Calculated properties

compound & system & theory & remark & ΔE_B(O 1s, initial state) with respect to the pristine-film O average [eV] & initial-state O 1s core-level shift (CLS) from the same atom's binding energy in the pristine structure [eV] \\
\hline
amorphous InGaZnO4 (a-InGaZnO4) & O atom (bonded to 3 Ga and 1 Zn; to 2 Ga and 1 Zn without the defect; 2.57 Å from the defect) at an O vacancy holding one H (charge +1; as H on metal; the missing O was bonded to 1 Ga and 2 Zn; nearest metals Zn at 1.9 Å, Zn at 2.1 Å, Ga at 2.1 Å, Zn at 2.8 Å and In at 3.3 Å) & r2SCAN & not checked against measurements; a learned potential made the glass; includes a lasting rearrangement of the glass; without the cell's charged background, about 0.2 eV higher per unit of positive charge; with the core hole its sign may differ & 0.69 & 0.81 \\